First-principles data

formula; space group; system; method; remark; result
hydroxylated α-Al2O3(0001) surface bearing 15.3 bridging OH per nm²; -; "reaction O-H* + O-Al(OiPr)2* → (O)2Al(OiPr)* + iPrOH (later ligand exchange; following O-H* + Al(OiPr)3 → O-Al(OiPr)2* + iPrOH; the grafted Al is bonded to one O and two OH of the surface), computational cell spanning 1.37 nm^2"; transition-state theory on HSE06-D3(BJ)//r2SCAN+rVV10; "r2SCAN+rVV10 missed its lab check on barriers; the products lie above the transition state"; "log₁₀(k/s⁻¹) for barrier crossing at 100 °C 8.5; log₁₀(k/s⁻¹) for barrier crossing at 200 °C 9.4; log₁₀(k/s⁻¹) for barrier crossing at 300 °C 10.0; log₁₀(k/s⁻¹) for barrier crossing at 400 °C 10.4"
Al2Sc; Fd-3m; added Sc atom, having taken the site of one Al, which it pushed off; PBEsol + dilute-defect thermodynamics; not checked against measurements; effective defect formation energy in the stoichiometric compound at low temperature 4.35 eV
amorphous Ga-Zn oxide (Ga:Zn = 1:5); -; "O atom (bonded to 4 Zn; 3.72 Å from the defect) (the higher in coupling of 2 such) at an O vacancy (charge +2; the missing O was bonded to 2 Ga and 1 Zn; nearest metals Ga at 2.1 Å, Zn at 2.6 Å, Zn at 3.0 Å, Ga at 3.3 Å and Zn at 3.4 Å)"; LAK on r2SCAN geometries; "such values missed their lab check; a learned potential made the glass; the sign means little, as η is near 1"; ¹⁷O quadrupolar coupling constant C_Q -2.44 MHz
reaction Ir(EtCp)(chd)* → Ir(cyclo[C(CHCH3)CHCHCHCH])(chd)* + H* on Ir(211) precovered with 7.7 CO per nm²; -; 1.82 nm² cell, chd: 1,3-cyclohexadiene; harmonic transition-state theory on optB88-vdW//rev-vdW-DF2; "the same calculation in rev-vdW-DF2 missed its lab check on clean surfaces' barriers; an adsorbate's ring lies on the surface, and has nearly left its metal; the barrier may be far too high, as the path may not begin at the reactant's lowest pose; may be too fast, as any rise to the separated fragments isn't counted"; "log10 k_f(200 °C) in s⁻¹ -4.1; log10 k_f(300 °C) in s⁻¹ -1.2; log10 k_f(400 °C) in s⁻¹ 0.8"
Pt(111) with one fcc-bound O atom per four top-layer Pt atoms (2×2 periodicity); -; "surface O atom (bonded to Pt, and to Ru of the adsorbate; 0.9 Å above the adsorbate-free surface's top heavy atom) beside the adsorbed product of the step RuCp2 → Ru(C5H5)* + C5H5*, coverage 0.94 × 10¹⁴ cm⁻²"; RPBE ΔSCF on r2SCAN+rVV10 geometries; "its lab check passed, but had no case like this; the program warned about the relaxation's electronic state; the product may have lower forms"; BE(O 1s) relative to the Fermi edge with single-line experimental calibration 529.66 eV
adsorbate-free Ge(100) with buckled Ge-Ge dimers in a p(2×2) arrangement; -; "F atom (bonded to W; one of 5 alike) of intact adsorbed WF6, coverage 0.78 × 10¹⁴ cm⁻²"; HSE06 ΔSCF on r2SCAN+rVV10 geometries; "not checked against measurements; partly dissociated, with a bond stretched by over 18%; less sure, as electrons probably drifted into a level that the hole pulls down"; ΔBE(F 1s) vs. F bonded to W in WF6(g) -3.60 eV
cleavage of cyclo[C(CH3)(SiI)CHCHCHCH]* into (MeCp)* and SiI* on the (010)-oriented, Sc/Si-terminated ScSi surface (axes c < a < b); -; -; RPBE//rev-vdW-DF2; "the path may rise further; the barrier may be far too high, as the path may not begin at the reactant's lowest pose; only an estimate, as no saddle converged; further bonds break past the saddle"; activation energy (E_a) relative to the adsorbed reactant state 0.83 eV
Cu; Fm-3m, No. 225; ordered alloy formed by replacing 1 out of every 16 Cu atoms with Te, charge-neutral Cu15Te supercell (Im-3m) under uniaxial tensile stress along [110]; DFT-r2SCAN; -; "spacing of the Cu-Cu neighbours stretched most by the load at 0% strain in tension 2.500 Å; spacing of the Cu-Cu neighbours stretched most by the load at 1% strain in tension 2.530 Å; spacing of the Cu-Cu neighbours stretched most by the load at 2.5% strain in tension 2.575 Å; spacing of the Cu-Cu neighbours stretched most by the load at 5% strain in tension 2.659 Å; spacing of the Cu-Cu neighbours stretched most by the load at 6.2% strain in tension 2.704 Å; spacing of the Cu-Cu neighbours stretched most by the load at 7.5% strain in tension 2.749 Å"
C diffusion along the [1-100] symmetric tilt boundary with a (11-23) boundary plane in hcp Ru; -; -; RPBE; the same calculation in r2SCAN missed its lab check; "sum of migration energy along [1-100] and any defect formation energy 0.40 eV; sum of migration energy along [11-2-2] and any defect formation energy 0.92 eV; activation energy in the easiest direction minus the bulk value -1.00 eV; activation energy of the triple product sδD_gb minus that of bulk diffusion (easiest direction) -2.06 eV"
amorphous In-Ga oxide (In:Ga = 3:1); -; "O atom (bonded to 3 In and 1 Ga; 2.69 Å from the defect) at an O vacancy (charge 0; the missing O was bonded to 3 In and 1 Ga; nearest metals In at 1.7 Å, In at 2.0 Å, Ga at 2.4 Å, In at 2.7 Å and In at 3.6 Å)"; DFT-r2SCAN; "such values missed their lab check; a learned potential made the glass"; "¹⁷O quadrupolar coupling constant C_Q 4.40 MHz; electric field gradient asymmetry parameter 0.39"
bixbyite In2O3; Ia-3; Al on In's site next to N on O's site, charge +2, spin 1/2, on the In site with 6 O at a mean 2.19 Å, about C1 symmetry, nucleus: In with 6 O at 2.10 to 2.28 Å, 3.18 Å from the atom with the most spin; r2SCAN on HSE06 geometries; the isotropic part lacks core polarization; "A_iso(¹¹⁵In) 52.2 MHz; ¹¹⁵In dipolar hyperfine coupling T (A∥ = A_iso + 2T) 4.48 MHz"
Sn-O acid hydrolysis TS with H3O⁺ in water, Sn(OH)2F-OSn(OH)3 cluster model of SnO2; -; "3 further explicit waters, etchant at 1 mol/L, hydrolysis; at this point: Sn-O breaks"; ωB97M-V/SMD//B3LYP-D4; -; WBI(Sn–O_leaving) 0.07